Calculated properties

Within RPBE//rev-vdW-DF2, the reaction MeCpH* → (MeCp)* + H* on Ru(0001) (MeCpH: 1-methylcyclopentadiene) is found to have an energy barrier for the surface reaction from the adsorbed initial state of 0.31 eV and an energy of the activated complex relative to the reactant in the gas phase of -0.37 eV.
the reaction Cu(CH3CH(CH2)CH3)* → Cu(CH3C(CH2)CH3)* + H* on Al-terminated θ-CuAl2(001) was studied in r2SCAN+rVV10//rev-vdW-DF2 (remark: the same calculation in rev-vdW-DF2 missed its lab check; the barrier may be too low, as DFT didn't follow the whole path), where its energy barrier for the surface reaction from the adsorbed initial state equals 0.60 eV.
H atom transfer from adsorbed COH to the Al-terminated Al3Ti(110) surface, leaving CO* was studied in optB88-vdW//rev-vdW-DF2 (remark: the same calculation in rev-vdW-DF2 missed its lab check), where its energy barrier for the surface reaction from the adsorbed initial state equals 0.70 eV.
Within RPBE//rev-vdW-DF2, the reaction chd* → cyclo[CH2CHCHCHCHCH]* + H* on N/Ti-terminated TiN(100) (chd: 1,3-cyclohexadiene) (remark: the reactant is unbound in this method, so this means little) is found to have an energy barrier for the surface reaction from the adsorbed initial state of 1.16 eV.
the reaction Sc(N(CH3)2)3* → Sc(CH3NCH2)(N(CH3)2)2* + H* on Al/Sc-terminated Al3Sc(111) was studied in r2SCAN+rVV10//rev-vdW-DF2 (remark: the same calculation in rev-vdW-DF2 missed its lab check), where its energy barrier for the surface reaction from the adsorbed initial state equals 0.79 eV and its energy of the activated complex relative to the reactant in the gas phase equals -2.15 eV.
the cleavage of adsorbed NHN into adsorbed NH and one N adatom on the N-terminated (10-11) face of epsilon-TaN was studied in r2SCAN+rVV10//rev-vdW-DF2 (remark: the same calculation in rev-vdW-DF2 missed its lab check), where its energy barrier for the surface reaction from the adsorbed initial state equals 0.91 eV.
the reaction Rh(acac)(CO)2* → Rh(CO)2* + acac* on Rh(111) precovered with 23.5 B per nm² (1.57 nm² cell, acac: acetylacetonate) was studied in r2SCAN+rVV10//rev-vdW-DF2 (remark: the same calculation in rev-vdW-DF2 missed its lab check on clean surfaces' barriers; the surface itself rearranges; the layer has a lower arrangement that the search missed; the saddle has no imaginary mode on a rigid slab; the search may have missed a lower arrangement of the layer; the slab's lower magnetic state isn't used), where its energy barrier for the surface reaction from the adsorbed initial state equals 2.32 eV.
Within r2SCAN+rVV10//rev-vdW-DF2, the reaction CH3C(CH)O* → CH3CO* + CH* on W(110) (remark: the same calculation in rev-vdW-DF2 missed its lab check) is found to have an energy barrier for the surface reaction from the adsorbed initial state of 0.51 eV.
Within optB88-vdW//rev-vdW-DF2, the reaction AlCpCl* → AlCl* + (Cp)* on Al/Ni-terminated NiAl(110) (remark: the same calculation in rev-vdW-DF2 missed its lab check) is found to have an energy barrier for the surface reaction from the adsorbed initial state of 0.53 eV.
the dissociation of adsorbed CpH into adsorbed Cp and H on Mo(321) was studied in RPBE//rev-vdW-DF2, where its energy barrier for the surface reaction from the adsorbed initial state equals 0.31 eV and its energy of the activated complex relative to the reactant in the gas phase equals -1.10 eV.
SiF2* → SiF* + F* on the Si-terminated (10-11) surface of hexagonal MoSi2 was studied in optB88-vdW//rev-vdW-DF2 (remark: the same calculation in rev-vdW-DF2 missed its lab check), where its energy barrier for the surface reaction from the adsorbed initial state equals 0.41 eV and its energy of the activated complex relative to the reactant in the gas phase equals -1.70 eV.
Within rev-vdW-DF2, the reaction TiF* → Ti* + F* on Si/Ti-terminated C54-TiSi2(131) (axes a < b < c) (remark: this method missed its lab check) is found to have an energy barrier for the surface reaction from the adsorbed initial state of 1.24 eV.
H atom transfer from adsorbed SiH2Cl2 to the Si-terminated NiSi2(111) surface, leaving SiHCl2* was studied in RPBE//rev-vdW-DF2 (remark: the reactant is unbound in this method, so this means little), where its energy barrier for the surface reaction from the adsorbed initial state equals 0.59 eV.
the reaction iPr-amd* → CH3CH(CH3)NC(CH2)NCH(CH3)CH3* + H* on Ni/Si-terminated NiSi(111) (iPr-amd: N,N'-diisopropylacetamidinate) was studied in optB88-vdW//rev-vdW-DF2 (remark: the same calculation in rev-vdW-DF2 missed its lab check), where its energy barrier for the surface reaction from the adsorbed initial state equals 1.34 eV.
Within r2SCAN+rVV10//rev-vdW-DF2, the elementary step Al(C2H5)3F* → Al(C2H5)2F* + C2H5* on IrAl(110) with mixed Al/Ir termination (remark: the same calculation in rev-vdW-DF2 missed its lab check; a bond is so stretched that an adsorbate may be little more than its pieces) is found to have an energy barrier for the surface reaction from the adsorbed initial state of 0.15 eV.
Within rev-vdW-DF2, CNH* → NH* + C* on Si-terminated Mo3Si(110) (remark: this method missed its lab check) is found to have an energy barrier for the surface reaction from the adsorbed initial state of 1.12 eV.